Simulation summary

Task: estimate the DFT (PBEsol) result for Rh2PtAl3 (space group P4/mmm, No. 123).
Answer: mean atomic volume 13.5 Å3/atom

Task: estimate the HSE06 hybrid DFT result for Al6N2P3As (space group P3m1, No. 156) (using the Ga6N2P3As cell parameters).
Answer: calculated bandgap energy 0.33 eV